DFT results

r²SCAN gives YPtIn₅ [P4/mmm, no. 123] a V_zz(Pt) of 2.44 ×10²¹ V/m² and a platinum electric field gradient (EFG) asymmetry parameter of 0.00.
r2SCAN+rVV10 gives MgIrCl₆ [C2, no. 5] a theoretical monolayer bandgap with SOC of 0.48 eV.
r²SCAN gives the 193Ir Mössbauer effect in CaIrZnGa [C2/m, no. 12] an Ir Mössbauer ΔE_Q of -2.22 mm/s, a V_zz(Ir) of -13.9 ×10²¹ V/m² and an iridium electric field gradient (EFG) asymmetry parameter of 0.43.
r2SCAN + spin-orbit coupling gives Rh₅Pt₇ [C2/m, no. 12] a magnetic anisotropy constant K of 1.15 MJ/m³, a MAE of 0.25 meV per magnetic atom, an anisotropy field of 7.1 T, a magnetic hardness parameter κ of 2.96 and a theoretical limit of the magnetic energy product (BH)_max of 33 kJ/m³.